Calculated properties

Formula	Symmetry	Case	Functional	Result	observed
AuO$_{4}$V	C2/c	-	r2SCAN	density 5.56 g/cm³; energy above competing phases 27 meV/atom; cohesive energy 4.72 eV/atom	-
V7Si	I4/mmm	-	r2SCAN	density 6.09 g/cm³; energy above competing phases 69 meV/atom; cohesive energy 4.87 eV/atom	-
B$_{4}$Er$_{3}$Rh	Pmmm	-	PBEsol	density 10.13 g/cm³; energy above competing phases 75 meV/atom; states at Fermi level 0.28 per eV per atom	-
Hf$_{3}$N$_{4}$	P6$_{3}$/m	-	r2SCAN	density 9.65 g/cm³; energy above competing phases 121 meV/atom; cohesive energy 7.22 eV/atom	Hf3N4 (cubic (c-Hf3N4), I-43d): density = 13.06 g/cm³
Y2Mg2Si2Te	R-3m	-	r2SCAN+rVV10	density 3.94 g/cm³; energy above competing phases 22 meV/atom; cohesive energy 4.34 eV/atom	-
Ca3Sc8ThO16	P21	no spin	r2SCAN	density 4.81 g/cm³; cohesive energy 6.82 eV/atom; states at Fermi level 0.192 per eV per atom	-
B$_{2}$Co$_{2}$Lu	I4/mmm	-	r2SCAN	density 9.47 g/cm³; energy above competing phases -25 meV/atom; cohesive energy 5.77 eV/atom; states at Fermi level 0.31 per eV per atom	-
CaIrSi	P2$_{1}$3	-	r2SCAN	density 6.85 g/cm³; energy above competing phases 115 meV/atom; cohesive energy 5.42 eV/atom; states at Fermi level 0.65 per eV per atom	-
Mo$_{3}$Ta$_{4}$Te$_{14}$	P$\bar{6}$2c	-	r2SCAN+rVV10	density 8.04 g/cm³; energy above competing phases 27 meV/atom; cohesive energy 4.46 eV/atom	-
AsGd$_{16}$O$_{40}$Si$_{7}$	P1	-	r2SCAN	density 6.81 g/cm³	-
Cs$_{2}$F$_{3}$HfO$_{9}$Ta$_{3}$	P2$_{1}$3	-	r2SCAN	density 6.59 g/cm³; energy above competing phases -1 meV/atom; cohesive energy 6.61 eV/atom	-
SrYScHf2N5	R3m	-	r2SCAN	density 8.18 g/cm³; energy above competing phases 49 meV/atom; cohesive energy 6.50 eV/atom; states at Fermi level 0.14 per eV per atom	-